Calculated properties

Crystal & Symmetry & Case & Method & Result \\
\hline
ZrGe₃O₈ & C222 & (100) plane strained biaxially by -3% & DFT (PBEsol) & strain energy 16.37 meV atom⁻¹; direction-averaged in-plane stress σ_ip (positive for tension) -7.509 GPa \\
CdSnSeTe & P3m1 & on the lattice of CdZnSeTe & DFT-LDA & mean density of states in a window of roughly ±0.2 eV centred on E_F 0.194 states/eV per atom; mean Fermi velocity ⟨v_F⟩ 5.796 10⁵ m/s \\